Compound & Symmetry & Method & Formation energy per atom [eV/atom] \\
\hline
AlB5N6 & P-6m2 & PBE+D3(BJ) & -0.73 \\
CsCuCl3 & #20 & MACE-MPA-0 (machine-learned potential) & -1.26 \\